Computed values

HSE06 run on B1 CrN, substitutional tantalum on the chromium site (TaCr), 1/16 substitution (remark: not the ground state; doubtful) finished: net μ_spin per cell = 43.48 μ_B
rVV10 run on In₃Se₄ (space group R3̄m, No. 166), substitutional nickel on the indium site (NiIn) (3-fold site), 1/12 substitution (remark: doubtful) finished: net μ_spin per cell = 1.35 μ_B
r²SCAN+D3(BJ)-ATM run on CuGeF6 (space group P-1), neutral Cu vacancy, 32-atom cell finished: net μ_spin per cell = 5 μ_B, maximum site-projected spin moment = 1.204 μ_B
r2SCAN run on TiNi₉Zn₂ (space group P4/mmm, No. 123), neutral zinc vacancy (VZn), 48 atoms per supercell (remark: doubtful) finished: net μ_spin per cell = 12.51 μ_B
r2SCAN run on In₃P₂As (space group P6₃mc, No. 186), neutral phosphorus vacancy (VP) (site 1 of 2), 36 atoms per supercell (remark: doubtful: the moment doesn't fit the electron count, so bands are partly filled on this k-mesh) finished: net μ_spin per cell = 0.875 μ_B, maximum site-projected spin moment = 0.097 μ_B
r2SCAN run on K₃AuSe₂ (space group R3̄c, No. 167), neutral gold vacancy (VAu), 24 atoms per supercell finished: net μ_spin per cell = 1 μ_B
PBEsol run on CoAlF₆ (space group R3̄, No. 148), substitutional mercury on the aluminum site (HgAl), 1/4 substitution (remark: doubtful: the smearing may have much effect on the result) finished: net μ_spin per cell = 16.88 μ_B
PBEsol run on In2Si2O7 (space group C2/m), Hg substituting for In, 1 in 6 finished: net μ_spin per cell = 1 μ_B, maximum site-projected spin moment = 0.195 μ_B
r2SCAN run on CrAs₂ (space group Pnn2, No. 34), neutral interstitial oxygen (Oᵢ), 36 atoms per supercell (remark: doubtful) finished: net μ_spin per cell = 0.143 μ_B, maximum site-projected spin moment = 2.699 μ_B
MVS run on zinc blende BP, substitutional cadmium on the boron site (CdB), 1/27 substitution (remark: doubtful) finished: net μ_spin per cell = 0.407 μ_B, maximum site-projected spin moment = 0.035 μ_B
r2SCAN run on GeS2 (space group Fdd2), In substituting for Ge (site 1 of 2), 1 in 12 finished: net μ_spin per cell = 1 μ_B, maximum site-projected spin moment = 0.099 μ_B
HISS run on Mn3Se4Te2 (space group P3m1), neutral Mn vacancy (site 2 of 3), 36-atom cell (remark: doubtful: the k-mesh, or the interpolation on it, may be too coarse) finished: net μ_spin per cell = 29.83 μ_B
r2SCAN run on weberite-type Gd₃TaO₇ (space group C222₁, No. 20), substitutional selenium on the oxygen site (SeO) (site 3 of 5), 1/28 substitution finished: net μ_spin per cell = 84 μ_B, maximum site-projected spin moment = 6.920 μ_B
HSE06 run on InGa2PAs2 (space group P3m1), C substituting for P (site 2 of 2), 1 in 8 (remark: doubtful) finished: net μ_spin per cell = 0.000 μ_B, maximum site-projected spin moment = 0.000 μ_B
LDA run on RbBe₂F₅ (space group C2, No. 5), neutral interstitial hydrogen (Hᵢ), 32 atoms per supercell finished: net μ_spin per cell = 1 μ_B, maximum site-projected spin moment = 0.243 μ_B
AM05 run on CsCuC2 (space group P42/mmc), P substituting for C, 1 in 16 finished: net μ_spin per cell = 1 μ_B, maximum site-projected spin moment = 0.415 μ_B
PBEsol run on YCuF₆ (space group R3̄, No. 148), substitutional silver on the copper site (AgCu), 1/4 substitution finished: net μ_spin per cell = 4 μ_B, maximum site-projected spin moment = 1.159 μ_B
optB88-vdW run on MoO₃-II (space group P2₁/m, No. 11), substitutional lutetium on the molybdenum site (LuMo), 1/8 substitution finished: net μ_spin per cell = 3 μ_B, maximum site-projected spin moment = 1.395 μ_B
r2SCAN run on wurtz-stannite Cu₂CdSiS₄, substitutional sodium on the cadmium site (NaCd), 1/4 substitution (remark: doubtful: the moment doesn't fit the electron count, so bands are partly filled on this k-mesh) finished: net μ_spin per cell = 0.623 μ_B, maximum site-projected spin moment = 0.053 μ_B
OFR2 run on NiRe2O8 (space group P-3m1), W substituting for Re, 1 in 6 finished: net μ_spin per cell = 7 μ_B, maximum site-projected spin moment = 1.726 μ_B
mBJ run on BaAlSnH (space group P3m1, No. 156), neutral tin vacancy (VSn), 36 atoms per supercell (remark: doubtful) finished: net μ_spin per cell = 0.500 μ_B, maximum site-projected spin moment = 0.019 μ_B
TM run on Ni₂AgZnF₈ (space group Cmmm, No. 65), neutral silver-on-nickel antisite (AgNi), 24 atoms per supercell (remark: not the ground state) finished: net μ_spin per cell = 4.029 μ_B, maximum site-projected spin moment = 1.659 μ_B
PBEsol run on LiScSi₂O₆ pyroxene (space group C2/c, No. 15), substitutional nitrogen on the oxygen site (NO) (4-fold site), 1/24 substitution finished: net μ_spin per cell = 1 μ_B, maximum site-projected spin moment = 0.545 μ_B
r²SCAN+rVV10 run on tavorite-type HFeSO₅, neutral oxygen vacancy (VO) (site 2 of 3), 32 atoms per supercell (remark: not the ground state) finished: net μ_spin per cell = 20 μ_B, maximum site-projected spin moment = 4.106 μ_B
PBEsol run on InAlSe₃, substitutional arsenic on the selenium site (AsSe) (next to 3 Al) in a sheet, 4.76% As doping (remark: doubtful: the moment doesn't fit the electron count, so bands are partly filled on this k-mesh) finished: net μ_spin per cell = 0.533 μ_B, maximum site-projected spin moment = 0.049 μ_B
rVV10 run on AgSe₂O₅ (space group P1̄, No. 2), neutral oxygen vacancy (VO) (site 5 of 5), 32 atoms per supercell finished: net μ_spin per cell = 0.000 μ_B, maximum site-projected spin moment = 0.111 μ_B
mBJ run on ordered chalcopyrite ZnSnP₂, substitutional cobalt on the zinc site (CoZn), 25% Co doping finished: net μ_spin per cell = 3 μ_B, maximum site-projected spin moment = 2.296 μ_B
AM05+U run on ScTlIn2Cl6 (space group R3), Zn substituting for Tl, 1 in 4 finished: net μ_spin per cell = 1 μ_B, maximum site-projected spin moment = 0.217 μ_B
r²SCAN+D3(BJ)-ATM run on Tl3OAt (space group P63/mmc), neutral At vacancy, 30-atom cell (remark: doubtful) finished: net μ_spin per cell = 0.000 μ_B, maximum site-projected spin moment = 0.000 μ_B
rVV10 run on HfZrPtSe₆ (space group Cm, No. 8), substitutional chromium on the platinum site (CrPt), 25% Cr doping (remark: doubtful: the moment doesn't fit the electron count, so bands are partly filled on this k-mesh) finished: net μ_spin per cell = 2.78 μ_B, maximum site-projected spin moment = 2.722 μ_B
r²SCAN+D3(BJ) run on Rb₂ZrBr₆ (space group I4/m, No. 87), substitutional barium on the rubidium site (BaRb), 1/8 substitution finished: net μ_spin per cell = 1 μ_B, maximum site-projected spin moment = 0.179 μ_B
PBEsol run on eulytine (Bi₄Si₃O₁₂), substitutional cobalt on the bismuth site (CoBi), 1/8 substitution finished: net μ_spin per cell = 4 μ_B, maximum site-projected spin moment = 2.722 μ_B